Simulation summary

Formula, Symmetry, Method, Compression modulus [GPa]
V2Ru3Ga, P4/mmm, r²SCAN, 249
SrMnP2O8, P-3, r2SCAN+U, 65
NaPr2S2O8F3, C2/c, r²SCAN, 93
PdNi2CoN, P4/mmm, r²SCAN, 218
Zr3CP, Cmcm, r²SCAN, 165
yttrium oxyfluoride (YOF), Pnma, r²SCAN, 129
Zn7Ca2F18, P-1, r²SCAN, 66
Cs2Mg2W3O12, P213, r²SCAN, 44